[transition-state theory on RPBE with PBEsol's prefactor] adsorbed Mn monomer at a type-B step (triangular microfacet) on Pt(111) (remark: the same calculation in r2SCAN+rVV10 missed its lab check on barriers; only a scale, as the barrier is under 3 kT): rate per path of hopping on the terrace (400 °C) = 1.6e+11 s⁻¹